First-principles data

crystal  symmetry  theory  result
orthorhombic PtNi₂  Cmcm  r2SCAN meta-GGA  electric field gradient Vzz at Ni 1.23 ×10²¹ V/m²; EFG asymmetry parameter η at the Ni site 0.75; Ni quadrupolar coupling constant CQ (absolute value) 4.80 MHz; electric field gradient Vzz at Pt -2.58 ×10²¹ V/m²; EFG asymmetry parameter η at the Pt site 0.51
monoclinic AuMg₂Ba₈  C2/m  r2SCAN meta-GGA  electric field gradient Vzz at Mg 0.24 ×10²¹ V/m²; EFG asymmetry parameter η at the Mg site 0.79; Mg quadrupolar coupling constant CQ (absolute value) 1.13 MHz; highest ν_NQR(Mg) 0.310 MHz; electric field gradient Vzz at Au -12.8 ×10²¹ V/m²; EFG asymmetry parameter η at the Au site 0.42